Calculated properties

At the r²SCAN-D4//ωB97X-D3(BJ) level, gaseous GeMe3(Me-amd) (name: (N,N'-dimethylacetamidinato)trimethylgermane) (remark: not checked against measurements) shows a first vertical ionization energy of 7.27 eV and an adiabatic ionization energy (AIE) of 6.97 eV. At the B2GP-PLYP-D3(BJ)//ωB97X-D3(BJ) level, gaseous PS2 (name: phosphorus disulfide) (remark: not checked against measurements) shows a first vertical ionization energy of 9.44 eV, an adiabatic ionization energy (rearranged cation) of 8.54 eV, an E(neutral) − E(anion) with both at the neutral equilibrium geometry of 2.49 eV, an adiabatic electron affinity of 3.00 eV and a vertical detachment energy of the anion of 3.24 eV. According to r²SCAN-D4//ωB97X-D3(BJ), gaseous GeMeBr2 (name: dibromo(methyl)germanium) (remark: not checked against measurements) has a first vertical ionization energy of 8.47 eV, an adiabatic ionization energy (AIE) of 7.55 eV, an E(neutral) − E(anion) with both at the neutral equilibrium geometry of 2.00 eV, an adiabatic electron affinity of 2.85 eV and a vertical detachment energy of the anion of 3.35 eV. According to r²SCAN-D4//ωB97X-D3(BJ), gaseous Zn(iPr) (name: isopropylzinc) (remark: not checked against measurements) has a first vertical ionization energy of 6.97 eV, an adiabatic ionization energy (AIE) of 6.83 eV, an E(neutral) − E(anion) with both at the neutral equilibrium geometry of 0.62 eV, an adiabatic electron affinity of 0.70 eV and a vertical detachment energy of the anion of 0.75 eV. At the r²SCAN-D4//ωB97X-D3(BJ) level, gaseous P(tBu) (name: (tert-butyl)phosphorus) (remark: not checked against measurements) shows a first vertical ionization energy of 8.75 eV, an adiabatic ionization energy (rearranged cation) of 6.99 eV, an E(neutral) − E(anion) with both at the neutral equilibrium geometry of 0.69 eV, an adiabatic electron affinity of 0.80 eV and a vertical detachment energy of the anion of 0.80 eV. At the B2GP-PLYP-D3(BJ)//ωB97X-D3(BJ) level, gaseous W(NtBu)2 (name: bis(tert-butylimido)tungsten) (remark: not checked against measurements; spin-contaminated) shows a first vertical ionization energy of 6.70 eV and an adiabatic ionization energy (AIE) of 6.57 eV. At the r²SCAN-D4//ωB97X-D3(BJ) level, gaseous Sb(SH) (name: (sulfanyl)antimony) (remark: not checked against measurements) shows a first vertical ionization energy of 7.95 eV, an adiabatic ionization energy (AIE) of 7.93 eV, an E(neutral) − E(anion) with both at the neutral equilibrium geometry of 1.31 eV, an adiabatic electron affinity of 1.39 eV and a vertical detachment energy of the anion of 1.40 eV. At the CCSD(T)//ωB97X-D3(BJ) level, gaseous TeHPh (name: hydrido(phenyl)tellurium) (remark: not checked against measurements) shows a first vertical ionization energy of 8.31 eV and an adiabatic ionization energy (AIE) of 7.92 eV. According to PBE0-D3(BJ)//ωB97X-D3(BJ), gaseous (COF)2 (name: oxalyl fluoride) has a first vertical ionization energy of 12.21 eV and an adiabatic ionization energy (AIE) of 11.81 eV. At the PBE0-D3(BJ)//ωB97X-D3(BJ) level, gaseous Mo(PhEt)(CO)2 (name: dicarbonyl(ethylbenzene)molybdenum) (remark: not checked against measurements) shows a first vertical ionization energy of 6.91 eV, an adiabatic ionization energy (AIE) of 6.70 eV, an E(neutral) − E(anion) with both at the neutral equilibrium geometry of 0.96 eV, an adiabatic electron affinity of 1.21 eV and a vertical detachment energy of the anion of 1.40 eV. According to r²SCAN-D4//ωB97X-D3(BJ), gaseous MgF(NH2) (name: amidofluoromagnesium) (remark: not checked against measurements) has a first vertical ionization energy of 9.10 eV, an adiabatic ionization energy (AIE) of 8.82 eV, an E(neutral) − E(anion) with both at the neutral equilibrium geometry of 0.21 eV, an adiabatic electron affinity of 0.55 eV and a vertical detachment energy of the anion of 1.11 eV. According to r²SCAN-D4//ωB97X-D3(BJ), gaseous Ir(EtCp)(C2H4)2 (name: (ethylcyclopentadienyl)bis(ethylene)iridium) (remark: not checked against measurements) has a first vertical ionization energy of 7.24 eV and an adiabatic ionization energy (AIE) of 6.77 eV. At the CCSD(T)//ωB97X-D3(BJ) level, gaseous SbHF (name: fluorohydridoantimony) (remark: not checked against measurements) shows a first vertical ionization energy of 8.65 eV, an adiabatic ionization energy (AIE) of 8.61 eV, an E(neutral) − E(anion) with both at the neutral equilibrium geometry of 1.29 eV, an adiabatic electron affinity of 1.39 eV and a vertical detachment energy of the anion of 1.44 eV. According to ωB97M-V//ωB97X-D3(BJ), gaseous SiI3 (name: triiodosilyl radical) (remark: not checked against measurements) has a first vertical ionization energy of 7.99 eV, an E(neutral) − E(anion) with both at the neutral equilibrium geometry of 2.42 eV, an adiabatic electron affinity of 3.35 eV and a vertical detachment energy of the anion of 3.77 eV. According to ωB97M-V//ωB97X-D3(BJ), gaseous Mo(OAc)2 (name: bis(acetato)molybdenum) (remark: not checked against measurements) has a first vertical ionization energy of 7.96 eV, an adiabatic ionization energy (AIE) of 7.28 eV and an E(neutral) − E(anion) with both at the neutral equilibrium geometry of 0.22 eV. According to r²SCAN-D4//ωB97X-D3(BJ), gaseous InEtCl2 (name: dichloro(ethyl)indium) (remark: not checked against measurements) has a first vertical ionization energy of 9.76 eV, an adiabatic ionization energy (AIE) of 9.06 eV, an E(neutral) − E(anion) with both at the neutral equilibrium geometry of 0.29 eV, an adiabatic electron affinity of 1.72 eV and a vertical detachment energy of the anion of 2.58 eV. According to r²SCAN-D4//ωB97X-D3(BJ), gaseous BH2(AsH3) (name: (arsine)dihydridoboron) (remark: not checked against measurements; the neutral has a lower form) has a first vertical ionization energy of 6.96 eV, an adiabatic ionization energy (AIE) of 6.80 eV and an adiabatic electron affinity including structural rearrangement of the anion of 3.29 eV. At the PBE0-D3(BJ)//ωB97X-D3(BJ) level, gaseous CS2 (name: carbon disulfide) shows a first vertical ionization energy of 10.03 eV and an adiabatic ionization energy (AIE) of 10.00 eV. At the r²SCAN-D4//ωB97X-D3(BJ) level, gaseous Si(NMe2) (name: (dimethylamido)silicon) (remark: not checked against measurements) shows a first vertical ionization energy of 6.65 eV and an adiabatic ionization energy (AIE) of 6.58 eV. At the r²SCAN-D4//ωB97X-D3(BJ) level, gaseous RuH2F (name: fluorodihydridoruthenium) (remark: not checked against measurements; a species has a lower, rearranged form) shows a first vertical ionization energy of 9.14 eV, an adiabatic ionization energy (rearranged cation) of 8.45 eV, an E(neutral) − E(anion) with both at the neutral equilibrium geometry of 1.24 eV and an adiabatic electron affinity of 2.02 eV. At the PBE0-D3(BJ)//ωB97X-D3(BJ) level, gaseous NbO2 (name: niobium dioxide) (remark: not checked against measurements) shows a first vertical ionization energy of 7.98 eV, an E(neutral) − E(anion) with both at the neutral equilibrium geometry of 1.62 eV, an adiabatic electron affinity of 1.66 eV and a vertical detachment energy of the anion of 1.71 eV. At the r²SCAN-D4//ωB97X-D3(BJ) level, gaseous WHF (name: fluorohydridotungsten) (remark: not checked against measurements) shows a first vertical ionization energy of 8.55 eV, an adiabatic ionization energy (AIE) of 8.33 eV and an E(neutral) − E(anion) with both at the neutral equilibrium geometry of 0.92 eV. According to PBE0-D3(BJ)//ωB97X-D3(BJ), gaseous Mg(NMe2)2 (name: bis(dimethylamido)magnesium) (remark: not checked against measurements) has a first vertical ionization energy of 7.01 eV, an adiabatic ionization energy (AIE) of 7.01 eV, an adiabatic electron affinity of 0.60 eV and a vertical detachment energy of the anion of 1.18 eV. At the r²SCAN-D4//ωB97X-D3(BJ) level, gaseous CH2I2 (name: diiodomethane) (remark: this method's mean absolute error is over its lab check's limit) shows a first vertical ionization energy of 8.95 eV.